First-principles data

Calculations on monoclinic ZrSnS2Se2 in Pm with SCAN yield a N(E) within ~0.2 eV of EF of 0.101 states/eV per atom. With r²SCAN+rVV10, we obtain for Ni2Al in P-3m1 (+1.5% uniaxial strain along [11-20]) a N(E) within ~0.2 eV of EF of 0.542 states/eV per atom, an energy relative to the unstrained structure of 0.132 meV per atom and a uniaxial normal stress (compression negative) of 0.279 GPa. With revPBE, we obtain for TaWMoP3 in P3m1 (+4.5% uniaxial strain along [0001], other dimensions held) (remark: doubtful: the k-mesh, or the interpolation on it, may be too coarse) a N(E) within ~0.2 eV of EF of 0.446 states/eV per atom. Calculations on monoclinic AgInSn in Cm (+2% (010) biaxial strain, out-of-plane dimension fixed) with GGA-PBE yield a N(E) within ~0.2 eV of EF of 0.464 states/eV per atom and a direction-averaged in-plane stress σip (positive for tension) of 1.899 GPa. Calculations on MnPt3 in Pm-3m (on the lattice of MnNi3) with TPSS yield a N(E) within ~0.2 eV of EF of 0.735 states/eV per atom, a spin polarization around the Fermi energy of 42.17 % and a maximum local spin moment of 3.136 Bohr magnetons. Experiment gives unstrained MnPt3 (Cu3Au type, Pm-3m) an ordered moment of 3.6 μB (for Mn, 77 K, neutron diffraction and magnetization). Calculations on monoclinic FeCoNi2 in C2/m with LAK yield a N(E) within ~0.2 eV of EF of 0.715 states/eV per atom, a ⟨vF⟩ of 4.036 10⁵ m/s, a spin polarization around the Fermi energy of -66.12 % and a maximum local spin moment of 2.912 Bohr magnetons. Calculations on hexagonal Ta2VN3 in P-6 with GGA-PBEsol yield a N(E) within ~0.2 eV of EF of 0.188 states/eV per atom. With GGA-PBEsol, we obtain for RuTiCN in P63mc (at 4 GPa) a N(E) within ~0.2 eV of EF of 0.446 states/eV per atom. Calculations on tetragonal YPbPSe in P4/mmm with GGA-PBEsol yield a N(E) within ~0.2 eV of EF of 0.043 states/eV per atom. Calculations on rhombohedral TaSiC2 in R3m with r²SCAN yield a N(E) within ~0.2 eV of EF of 0.366 states/eV per atom and a ⟨vF⟩ of 3.752 10⁵ m/s. Calculations on a sheet of PdNb2S6 (+2% in-plane biaxial strain) with GGA-PBEsol yield a N(E) within ~0.2 eV of EF of 0.149 states/eV per atom, an energy relative to the unstrained structure of 8.538 meV per atom and an average in-plane stress σ2D (+ tensile, − compressive) of 2.192 N/m. With GGA-PBE, we obtain for monoclinic Ag5CuSn2 in Pm (uniaxial strain ∥ [100]: -0.5%) a N(E) within ~0.2 eV of EF of 0.253 states/eV per atom.